crystal	space group	theory	theoretical E_g [eV]
GaIn3Sb2As2	Pmm2, No. 25	r2SCAN	0.00